First-principles data

Formula	Symmetry	Case	Method	Remark	Electron work function [eV]
NiAgCu2	R3m	(11-20) surface, 6.6 Å film	DFT-PBEsol	-	4.49
LaPd8In2 intermetallic	P-1, triclinic	(0 1 0) surface, d_slab = 6.2 Å	DFT-PBEsol	-	4.68
TaAu5 intermetallic	C2/m, monoclinic	(1 0 0) surface, d_slab = 17.9 Å	DFT-PBEsol	-	4.66
RhCo2Al4 intermetallic	R-3m, rhombohedral	(10-11) surface, d_slab = 10.4 Å	HSE12	doubtful	3.94
PdNiP	-	(100) film, about 14 Å thick (on the ordered crystal's own axes), with Mn for the outermost Ni	DFT-r2SCAN	-	4.59
barium gold oxide (BaAuO2)	R-3m, rhombohedral	(10-10) surface, d_slab = 10.9 Å	SG4	-	4.34
Ti2Ni3Si4	Cmce	(110) surface, 7.0 Å film	DFT-PBEsol	-	4.65
VMo3 intermetallic	-	slab model of the (010) surface, approximately 9 Å thick, {110} in cubic notation, with niobium replacing the outermost vanadium	DFT-HSE06	-	4.71
ZrTiCu intermetallic	-	slab model of the (110) surface, t ≈ 9 Å, outermost Cu atoms replaced with Ag	DFT-HSE06	doubtful	3.88
IrRhNi2	I-4m2	(100) surface, 5.4 Å film	DFT-r2SCAN	-	5.17
ScBiSe	P4/nmm	(110) surface, 8.1 Å film	DFT-HSE06	-	3.74
Zr3NO(0001) surface	R-3, rhombohedral	d_slab = 15.6 Å	DFT-r2SCAN	-	4.14
Mg3La4Co2	P2/m	(110) surface, 6.6 Å film	HSE03	-	2.71
NbMo intermetallic	-	slab model of the (110) surface, t ≈ 9 Å, outermost Nb atoms replaced with Ti	DFT-PBEsol	-	4.38
Ba3Sr2In4 intermetallic	P-3m1, trigonal	(10-11) surface, d_slab = 4.6 Å	DFT-PBEsol	-	2.66
lanthanum copper phosphide (LaCu2P2)	-	slab model of the (10-11) surface, approximately 12 Å thick, indexed in the ordered unit cell, with Zr on the outermost La sites	DFT-HSE06	-	5.11
Y2Ag2Sn intermetallic	P4/mbm, tetragonal	(1 0 0) surface, d_slab = 3.8 Å	DFT-r2SCAN	-	3.64
tantalum aluminum germanide (Ta4AlGe)	I422, tetragonal	(1 0 0) surface, d_slab = 9.4 Å	r²SCAN+D3(BJ)	-	3.74
Y2IrNi intermetallic	P21/m, monoclinic	(1 0 0) surface, d_slab = 15.6 Å	DFT-r2SCAN	-	2.81
HfNbInC	P-3m1	(11-20) surface, 6.4 Å film	DFT-r2SCAN	-	3.52
Mg2Ga2S2Se3	-	Cl_{S} in a sheet, Cl doping level: 25%	DFT-r2SCAN	doubtful: the k-mesh, or the interpolation on it, may be too coarse	4.13
ScV2	I4/mmm	(110) surface, 9.0 Å film	MS1	-	3.90
Nb2Au intermetallic	P4/nmm, tetragonal	(1 0 0) surface, d_slab = 8.4 Å	DFT-HSE06	-	3.67
scandium bismuth telluride (Sc3BiTe2)	Immm, orthorhombic	(0 0 1) surface, d_slab = 12.4 Å	optB86b-vdW	-	3.47
SrRu2GeAs(1 0 0) surface	I4mm, tetragonal	d_slab = 8.5 Å	DFT-HSE06	-	3.88
HfCo6Ga5	Cmmm	(010) surface, 18.3 Å film	HISS	doubtful	4.48
Mg3PtPd intermetallic	-	slab model of the (001) surface, film thickness ca. 9 Å, Miller indices {110} in the underlying tetragonal lattice, Li substitution at the outermost Mg positions	DFT-r2SCAN	-	3.60
hafnium nitride (Hf6N5)	C2/m, monoclinic	(1 1 0) surface, d_slab = 9.1 Å	r²SCAN+rVV10	-	3.70
titanium platinum selenide (TiPtSe4)	-	Ta_{Ti} in a sheet, sublattice concentration 1/6	vdW-DF3-opt1	-	4.87
YPdGa intermetallic	Pnma, orthorhombic	(0 0 1) surface, d_slab = 15.0 Å	DFT-r2SCAN	-	3.13
HfGeTe(1 0 0) surface	P4/nmm, tetragonal	d_slab = 7.7 Å	DFT-PBEsol	-	4.40
MnFeAl4 intermetallic	P4/mmm, tetragonal	(1 0 1) surface, d_slab = 11.3 Å	WC	doubtful	4.16